Simulation summary

- YBr2Cl in P1: PET-OMat-S+D3(BJ) (machine-learned potential) lowest ω_opt(Γ) (< 0 if imaginary) 43.31 cm^-1